r2SCAN meta-GGA predicts that YSi2 (space group P6/mmm) has a density of states within about 0.2 eV of the Fermi energy of 0.575 states/eV per atom and an average v$_{F}$ of 7.239 10⁵ m/s.
DFT (PBEsol) predicts that intermetallic CaIrSn$_{3}$(100) surface (space group No. 107) (t$_{film}$ = 4.7 Å) has a density of states within about 0.2 eV of the Fermi energy of 0.504 states/eV per atom.
HSE06 hybrid DFT predicts that hafnium titanium carbide (HfTi$_{2}$C) (space group No. 65) has a density of states within about 0.2 eV of the Fermi energy of 0.510 states/eV per atom and an average v$_{F}$ of 4.028 10⁵ m/s.
DFT (PBEsol) gives the (100) surface plane of scandium rhodium silicide (ScRh$_{2}$Si$_{2}$) (space group No. 139) (t$_{film}$ = 7.9 Å) a density of states within about 0.2 eV of the Fermi energy of 0.526 states/eV per atom.
DFT (PBEsol) predicts that intermetallic Hf$_{2}$Nb$_{2}$Zn(101) surface (space group No. 139) (t$_{film}$ = 9.8 Å) has a density of states within about 0.2 eV of the Fermi energy of 1.252 states/eV per atom.
WC gives a slab model of the (100) surface of barium indium phosphide (BaInP) (around 8 Å in thickness, indices relative to the ordered structure's axes) (remark: doubtful) a density of states within about 0.2 eV of the Fermi energy of 0.343 states/eV per atom.
optB88-vdW gives the (010) surface plane of vanadium silicide (V$_{5}$Si) (space group No. 65) (t$_{film}$ = 6.1 Å) a density of states within about 0.2 eV of the Fermi energy of 1.663 states/eV per atom.
HISS predicts that the (100) surface of LaCoNiAs2 (space group I-4m2) (8.1 Å film) has a density of states within about 0.2 eV of the Fermi energy of 0.243 states/eV per atom, a spin polarization around the Fermi energy of 41.81 % and a max. atomic spin moment m$_{s}$ of 1.809 Bohr magnetons.
HSE06 hybrid DFT gives the (0001) surface of Ti4Al3 (space group P63/m) (9.0 Å film) a density of states within about 0.2 eV of the Fermi energy of 0.578 states/eV per atom.
DFT (PBEsol) predicts that a slab model of the (100) surface of intermetallic CaCu$_{9}$Cd$_{2}$ (~8 Å thick, outermost Cd replaced by Ag) has a density of states within about 0.2 eV of the Fermi energy of 0.391 states/eV per atom.
r2SCAN meta-GGA predicts that intermetallic Sr$_{2}$Pd$_{2}$Ga(010) surface (space group No. 15) (t$_{film}$ = 11.9 Å) has a density of states within about 0.2 eV of the Fermi energy of 0.522 states/eV per atom.
DFT (PBEsol) predicts that α′-Ag3In (space group Pm-3m) has a density of states within about 0.2 eV of the Fermi energy of 0.289 states/eV per atom and an average v$_{F}$ of 12.67 10⁵ m/s.
r2SCAN meta-GGA predicts that intermetallic TiAu$_{4}$(101) surface (space group No. 87) (t$_{film}$ = 16.9 Å) has a density of states within about 0.2 eV of the Fermi energy of 0.462 states/eV per atom.
HISS predicts that intermetallic La$_{2}$Rh$_{2}$Zn(001) surface (space group No. 15) (t$_{film}$ = 7.7 Å) has a density of states within about 0.2 eV of the Fermi energy of 0.411 states/eV per atom.
HSE06 hybrid DFT predicts that intermetallic V$_{3}$Mo (space group No. 71) has a density of states within about 0.2 eV of the Fermi energy of 1.004 states/eV per atom and an average v$_{F}$ of 4.169 10⁵ m/s.
r2SCAN meta-GGA predicts that intermetallic WRu$_{5}$Al$_{4}$(101) surface (space group No. 123) (t$_{film}$ = 11.7 Å) has a density of states within about 0.2 eV of the Fermi energy of 0.637 states/eV per atom.